First-principles data

When SrLaInS4 (space group Pnma, orthorhombic) is calculated with DFT-r2SCAN, the density is 4.55 g/cm³, the energy above competing phases is 43 meV/atom and the cohesive energy is 4.71 eV/atom.

When β-NdIr2Si2 is calculated with DFT-r2SCAN, the density is 11.32 g/cm³, the energy above competing phases is 26 meV/atom and the states at Fermi level is 0.48 per eV per atom.

We ran DFT-r2SCAN on Sn4SbTe2 (space group R3m, rhombohedral) and found that its density is 6.16 g/cm³, its energy above competing phases is 38 meV/atom, its cohesive energy is 2.99 eV/atom and its states at Fermi level is 0.35 per eV per atom.

When Y3AsS3 (space group Pm-3m, cubic) is calculated with r2SCAN+rVV10, the density is 4.19 g/cm³, the energy above competing phases is 142 meV/atom and the cohesive energy is 5.73 eV/atom.

We ran DFT-r2SCAN on Mg16PdTi15O48 (space group R3, rhombohedral) and found that its density is 4.03 g/cm³, its energy above competing phases is 27 meV/atom and its cohesive energy is 6.08 eV/atom.

When Zr4Au2C3 (space group P4/mmm, tetragonal) is calculated with DFT-r2SCAN, the density is 9.53 g/cm³, the energy above competing phases is 164 meV/atom, the cohesive energy is 6.54 eV/atom and the states at Fermi level is 0.30 per eV per atom.

We ran DFT-r2SCAN on Ca2Y4Ir4Ge3Si3 (space group Cm, monoclinic) and found that its density is 7.95 g/cm³, its cohesive energy is 5.66 eV/atom and its states at Fermi level is 0.448 per eV per atom.

When SrCu4As2 (space group R-3m, rhombohedral) is calculated with DFT-r2SCAN, the density is 6.93 g/cm³, the energy above competing phases is 28 meV/atom, the cohesive energy is 3.71 eV/atom and the states at Fermi level is 0.21 per eV per atom.

We ran DFT-r2SCAN on Ca2As (space group I4/mmm, tetragonal) (no spin) and found that its density is 3.14 g/cm³, its cohesive energy is 3.47 eV/atom and its states at Fermi level is 0.169 per eV per atom.

We ran DFT-r2SCAN on BaLaO (space group P4/nmm, tetragonal) and found that its density is 4.14 g/cm³, its cohesive energy is 4.96 eV/atom and its states at Fermi level is 0.60 per eV per atom.

When GaAl2BC3 (space group P63/mmc, hexagonal) is calculated with r2SCAN+rVV10, the density is 3.50 g/cm³, the energy above competing phases is 117 meV/atom and the cohesive energy is 5.75 eV/atom.

We ran HSE06+D3 on TlNdSe2 (space group R-3m, rhombohedral) and found that its density is 7.19 g/cm³ and its energy above competing phases is -3 meV/atom.

We ran DFT-r2SCAN on La2Be31Si2 (space group P-6) and found that its density is 2.83 g/cm³, its energy above competing phases is 112 meV/atom, its cohesive energy is 3.87 eV/atom and its states at Fermi level is 0.16 per eV per atom.

When CdNiTi2O7 (space group Cmcm, orthorhombic) is calculated with DFT-r2SCAN, the density is 5.79 g/cm³, the energy above competing phases is 65 meV/atom and the cohesive energy is 5.43 eV/atom.

We ran DFT-r2SCAN on MgBAsO5 (space group P21/c, monoclinic) and found that its density is 4.51 g/cm³, its energy above competing phases is 84 meV/atom and its cohesive energy is 5.25 eV/atom.

We ran DFT-r2SCAN on kappa-phase Zr9Mo4O3 and found that its density is 7.55 g/cm³, its energy above competing phases is -3 meV/atom, its cohesive energy is 6.32 eV/atom and its states at Fermi level is 0.62 per eV per atom.

When PrAl2Si2 (space group P-3m1, trigonal) is calculated with DFT-r2SCAN, the density is 3.91 g/cm³, the energy above competing phases is 7 meV/atom and the states at Fermi level is 0.34 per eV per atom.

We ran DFT-r2SCAN on Be12CON6 (space group R-3, rhombohedral) and found that its density is 2.67 g/cm³, its energy above competing phases is 274 meV/atom and its cohesive energy is 5.22 eV/atom.

We ran DFT-r2SCAN on Li3PO4 (space group I-42m, tetragonal) and found that its density is 2.51 g/cm³, its energy above competing phases is 19 meV/atom and its cohesive energy is 5.00 eV/atom. In the lab, Li3PO4 (orthorhombic) shows a density of 2.46 g/cm³ (298 K).

When Sr3ZrSi2O9 (space group P21/c, monoclinic) is calculated with DFT-r2SCAN, the density is 4.28 g/cm³, the energy above competing phases is 4 meV/atom and the cohesive energy is 6.44 eV/atom.

We ran r2SCAN+D4 on GaSi7Te2 (space group Cmc21) and found that its density is 3.56 g/cm³.

We ran r2SCAN+rVV10 on Ti3Sn2W2O16 (space group Aea2, orthorhombic) and found that its density is 6.45 g/cm³ and its cohesive energy is 6.25 eV/atom.

We ran r2SCAN+rVV10 on Cs2LiAlTe2Br2 (space group P2/c, monoclinic) and found that its density is 3.99 g/cm³, its energy above competing phases is 14 meV/atom and its cohesive energy is 3.29 eV/atom.

When ordered Ga0.75Al0.25N (space group Pmn21, orthorhombic) is calculated with DFT-r2SCAN, the density is 5.43 g/cm³, the energy above competing phases is 2 meV/atom and the cohesive energy is 4.78 eV/atom.

We ran r2SCAN+rVV10 on K2SnS3 (space group P-1, triclinic) and found that its density is 2.78 g/cm³, its energy above competing phases is -5 meV/atom and its cohesive energy is 3.53 eV/atom.

We ran DFT-r2SCAN on PrMnNi4 (space group Cmmm, orthorhombic) and found that its density is 8.16 g/cm³, its energy above competing phases is 5 meV/atom and its states at Fermi level is 0.65 per eV per atom.

When Y2HfN2Se2 (space group I41/acd, tetragonal) is calculated with DFT-r2SCAN, the density is 6.88 g/cm³, the energy above competing phases is 49 meV/atom and the cohesive energy is 6.19 eV/atom.

We ran DFT-r2SCAN on Pr2Co2Al (space group C2/c) and found that its density is 6.84 g/cm³, its energy above competing phases is 106 meV/atom and its states at Fermi level is 0.74 per eV per atom.

When Ca5Mg4N6 (space group P21/c, monoclinic) is calculated with DFT-r2SCAN, the density is 2.91 g/cm³, the energy above competing phases is 67 meV/atom and the cohesive energy is 3.97 eV/atom.

When Ta4WReB4 (space group P4/m) is calculated with DFT-r2SCAN, the density is 15.70 g/cm³, the cohesive energy is 7.96 eV/atom and the states at Fermi level is 0.329 per eV per atom.

We ran DFT-r2SCAN on LiMn3Nb8O16 (space group P2, monoclinic) and found that its density is 5.96 g/cm³, its cohesive energy is 6.34 eV/atom and its states at Fermi level is 0.119 per eV per atom.

We ran DFT-r2SCAN on Li2SrO2 (space group Pnma, orthorhombic) and found that its density is 4.02 g/cm³, its energy above competing phases is 84 meV/atom and its cohesive energy is 4.42 eV/atom.